DFT (r2SCAN) gives an extra Ru atom in amorphous La2Hf2O7 (mean over cells' lowest sites) (remark: not checked against measurements; a learned potential made the glass) a transition level above valence band (+4/+2) of 1.40 eV, a transition level above valence band (+2/+1) of 2.02 eV, a transition level above valence band (+1/0) of 2.32 eV and a transition level above valence band (0/-1) of 3.25 eV. hybrid DFT (HSE06) predicts that the H_i-Ga_Al complex in AlN (charge 0, spin 1/2, about Cs symmetry, nucleus: H with 3 Al at 1.97 Å and 3 N at 2.11 to 2.12 Å, part of the defect and with the most spin) (remark: this charge is never the stable one) has a principal ¹H hyperfine value (smallest in size) of 1163 MHz, a principal ¹H hyperfine value (middle in size) of 1163 MHz and a principal ¹H hyperfine value (largest in size) of 1164 MHz. DFT (r2SCAN) gives the Cu_Ga defect in GaSb (charge -2, atom: Ga with 4 Sb at 2.63 to 2.67 Å, 4.3 Å from the defect) a Bader charge of Ga (ground state) of 0.30 e. DFT-PBEsol predicts that the band of the Si-O stretch of O bonded to Hf and Si (mixed with the Hf-O stretch of O bonded to Hf and Si; one mode per cell) at the reacting site before the step O-HfCl3* + glycol → O-HfCl2(OCH2CH2OH)* + HCl (earlier: HfCl4 binds at O-H and loses Cl as HCl) on hydroxylated (101) face of α-cristobalite SiO2 with 4.9 OH nm⁻² present as single silanols (1.6 nm² supercell) (remark: such values missed their lab check in r2SCAN+rVV10) has a harmonic wavenumber of 1010 cm-1. DFT (r2SCAN) predicts that hydrogen interstitial defect in a-Ga-Zn-O, Ga/Zn = 1/5 (realization no. 2 of the 150-atom cell, electron chemical potential at the CBM, atomic reference ½H2) (remark: a learned potential made the glass; the activation energy is too high, to judge by measurements) has a lowest formation energy plus long-range migration barrier (charge +1) of 0.18 eV. rev-vdW-DF2 gives the band of the rock of BH2 bonded to two Si (one mode per cell) at the reacting site after the step BH3(g) → BH2* + H* (at neighbouring atoms of two dimers in one row (bare Si and bare Si)) on otherwise hydrogen-saturated 2×1 silicon (001) surface (2.4 nm² supercell) (remark: the product may have lower forms) a harmonic wavenumber of 581 cm-1. DFT (r2SCAN) gives Zn on Si's site near the interface of amorphous SiO2 on amorphous InGaZnO4 (0.8 Å into the amorphous SiO2 from interface 2, at a site bonded to 4 O) (remark: one site in one model; a metastable level in HSE06; includes a wider rearrangement of the stack; involves a charge at which the stack's own anions bond to each other; not converged with the cell's size; the same calculation in HSE06 missed its lab check) a transition level above valence band of amorphous InGaZnO4 (0/-1) of 0.66 eV. HSE06 ΔSCF on r2SCAN geometries predicts that the Na_Sn defect in alpha-SnO (space group P4/nmm) (charge -1, atom: Sn with 4 O at 2.16 to 2.28 Å, 3.4 Å from the defect) (remark: such values missed their lab check, which had only other elements) has a core-level Sn 3d binding-energy shift (relative to the perfect crystal) of -0.37 eV. DFT-PBEsol predicts that Au at the Σ13 (320)[001] symmetric tilt grain boundary in fcc Cu (one solute atom per 0.69 nm²) (remark: only its sign in r2SCAN was checked against measurements) has a Rice-Wang change in the work of separation per solute atom (negative if embrittling) (solute left where the cleavage finds it) of 0.10 eV. rev-vdW-DF2 predicts that an ordered monolayer of the carboxylic acid C5H10O2 (R-COOH → RCOO* + H*, R = butyl, H* on a surface anion) on bare w-ZnO(10-10) (remark: not checked against measurements; a small difference, which magnifies errors) has a reaction energy per added molecule (on going from 2.98 to 3.98 per nm², negative if favourable) of -1.6 eV and a reaction energy per added molecule (on going from 3.98 to 4.47 per nm², negative if favourable) of -1.1 eV. G0W0@ωB97X-D3(BJ)//ωB97X-D3(BJ) predicts that gaseous Cu(acac)2 (name: bis(acetylacetonato)copper) (remark: not checked against measurements) has a binding energy of occupied level 13 (counted from the highest, with levels of like energy grouped) of 11.4 eV, a binding energy of occupied level 14 (counted from the highest, with levels of like energy grouped) of 11.5 eV, a binding energy of occupied level 15 (counted from the highest, with levels of like energy grouped) of 12.0 eV, a binding energy of occupied level 16 (counted from the highest, with levels of like energy grouped) of 12.1 eV, a binding energy of occupied level 17 (counted from the highest, with levels of like energy grouped) of 12.1 eV and a binding energy of occupied level 18 (counted from the highest, with levels of like energy grouped) of 12.3 eV. CCSD(T)//ωB97X-D3(BJ) predicts that the gas-phase formation of TiCl4 and HF from TiCl3F and HCl by protonolysis (remark: the same calculation in ωB97M-V missed its lab check on activation energies; its basis overbinds saddles with such heavy atoms, so the barrier is probably too low) has an activation enthalpy at 298 K (from separated reactants, singlet path) of 55.4 kJ/mol. transition-state theory on RPBE//r2SCAN+rVV10 predicts that the reaction Mg(C5H5)2(g) → MgC5H5* + C5H5* (dissociative adsorption; MgC5H5 goes to the N atom and C5H5 to the In atom) at two top atoms that face each other across a trough (bare In and bare N) on clean (11-20) surface of InN (surface cell area 1.40 nm²) (remark: r2SCAN+rVV10 missed its lab check on barriers; a higher saddle may lie on the way; a lower path may exist; the saddle may be that of another motion) has a log10 of the rate constant of crossing the barrier in s⁻¹ (from the adsorbed state, 400 °C) of 4.5 and a log10 of the rate constant of crossing the barrier in s⁻¹ (from the adsorbed state, 550 °C) of 6.1. HSE06 on r2SCAN geometries gives an O atom (neighbours Ga at 1.88 Å (which has 4 O), In at 2.10 Å (6 O), In at 2.25 Å (5 O), Zn at 2.44 Å (5 O); 3.33 Å from the defect) at an O vacancy (charge +2; the missing O was bonded to 3 In and 1 Ga; nearest metals Ga at 2.0 Å, In at 2.3 Å, In at 2.4 Å, In at 2.9 Å and In at 3.5 Å) in amorphous phase of In-Ga-Zn-O with 10:1:1 cation stoichiometry (remark: such values missed their lab check; a learned potential made the glass; includes a lasting rearrangement of the glass) a quadrupole coupling C_Q of ¹⁷O of 4.47 MHz and a field-gradient asymmetry η of 0.41. binary-encounter-Bethe (BEB) theory on G0W0 levels//ωB97X-D3(BJ) gives gaseous Sn(OAc) (name: (acetato)tin) (remark: not checked against measurements) a total electron-impact ionization cross section at 50 eV of 11.6 Å², a total electron-impact ionization cross section at 70 eV of 12.2 Å², a total electron-impact ionization cross section at 100 eV of 11.8 Å², a total electron-impact ionization cross section at 200 eV of 9.37 Å², a total electron-impact ionization cross section at 500 eV of 5.54 Å² and a total electron-impact ionization cross section at 1000 eV of 3.37 Å². DFT (r2SCAN) predicts that mode I cleavage on (210) in cubic CoSi2 (space group Fm-3m) (fluorite structure, cleaved between atomic planes 0.59 Å apart, one face Co-terminated and the other Si-terminated) (remark: not checked against measurements; r2SCAN probably overstates the clean faces' magnetism) has a relaxed work of separation (both faces together, in the 1×1 cell) of 4.31 J/m², a rigid work of separation (both faces together, unrelaxed) of 4.70 J/m², a peak traction (in rigid separation) of 31.2 GPa, an opening at the peak traction of 0.52 Å and a rigid work of separation per broken bond of 0.66 eV.